{"formula": "monoclinic MnSb2S4", "xc": "HSEsol", "net magnetic moment [μB/atom]": 0.71}
{"formula": "Na2VAlO4", "sg": "C2/m", "case": "magnetic moments reversed on every other (001) plane", "xc": "r2SCAN", "net magnetic moment [μB/atom]": 0.00}